Simulation summary

Li5AgSi2 [P-4m2] was studied in isotropic Eliashberg theory in r2SCAN, where its superconducting temperature by isotropic Eliashberg theory equals 0.5 K.